DFT results

With DFT-HSE06, we obtain for a V_As–H complex near the Al2O3/cation-terminated In0.5Ga0.5As(001) interface (2.0 Å into In0.5Ga0.5As from interface 1 (cation-terminated top (001) face of In0.5Ga0.5As, in contact with Al2O3)) (remark: one site in one model; shallow levels aren't counted; the passivant doesn't stay bonded at the defect; includes a wider rearrangement of the stack; its depth differs with its charge) an energetically favoured charge state with EF at the top of the In0.5Ga0.5As valence band of 2 e and a stable charge q at the In0.5Ga0.5As conduction-band edge Fermi level position of 0.00 e.